DFT results

| Compound | Symmetry | Functional | Shear modulus of elasticity [GPa] | Tensile modulus [GPa] |
|---|---|---|---|---|
| Ba<sub>4</sub>MgAg<sub>3</sub> | No. 25 | DFT-r2SCAN | 8 | 22 |
| Cu3AlSe4 | I-42m | r2SCAN+rVV10 | 18 | 49 |
| Mg<sub>2</sub>TaN<sub>3</sub> | No. 36 | DFT-r2SCAN | 57 | 150 |
| La3Ni2Cu3 | Cmcm | DFT-r2SCAN | 16 | 44 |
| Sr<sub>3</sub>InO | No. 221 | DFT-r2SCAN | 30 | 72 |
| Sc<sub>3</sub>Fe<sub>8</sub>Al | No. 156 | DFT-r2SCAN | 63 | 160 |
| 1T-TaS2 | P-3m1 | r2SCAN+D4 | 31 | 75 |
| Sr<sub>2</sub>Ag<sub>2</sub>Al | No. 71 | DFT-r2SCAN | 20 | 51 |
| Ta<sub>13</sub>Sn<sub>3</sub> | No. 38 | DFT-r2SCAN | 64 | 173 |
| Sr<sub>12</sub>Al<sub>14</sub>O<sub>33</sub> | No. 1 | DFT-r2SCAN | 49 | 125 |
| Sc<sub>3</sub>CuAl<sub>3</sub>Ge<sub>2</sub> | No. 189 | DFT-r2SCAN | 67 | 165 |
| Ca<sub>3</sub>MgO<sub>4</sub> | No. 221 | DFT-r2SCAN | 88 | 215 |
| ErV<sub>2</sub>Al<sub>20</sub> | No. 227 | DFT-r2SCAN | 65 | 161 |
| NaCaRh<sub>4</sub>Ge<sub>4</sub> | No. 123 | DFT-r2SCAN | 51 | 131 |
| Ta2CrB2 | P4/mbm | r2SCAN+rVV10 | 228 | 545 |
| Ta<sub>11</sub>Al<sub>4</sub> | No. 10 | DFT-r2SCAN | 94 | 241 |
| LaMgRh | Pnma | DFT-r2SCAN | 23 | 62 |
| PdCu<sub>24</sub>Al<sub>7</sub> | No. 44 | DFT-r2SCAN | 55 | 147 |
| Th<sub>3</sub>Cu<sub>11</sub> | No. 71 | r2SCAN+rVV10 | 34 | 94 |
| PdZnIn | No. 63 | DFT-r2SCAN | 39 | 105 |
| Li<sub>3</sub>Ag<sub>3</sub>Sn<sub>2</sub> | No. 160 | DFT-r2SCAN | 19 | 51 |
| trigonal Pb2TiZr3N2 | P3m1, #156 | DFT-r2SCAN | 70 | 178 |
| Y<sub>6</sub>GaSi<sub>2</sub> | No. 71 | DFT-r2SCAN | 40 | 99 |
| Sm2O2Te | I4/mmm | r2SCAN+rVV10 | 44 | 112 |